We ran r2SCAN+rVV10 on ordered Sn0.8Ge0.2Se (I4) and found that its electron mass (in the ab plane) is 0.17 m_e and its electron mass (along c) is 0.20 m_e.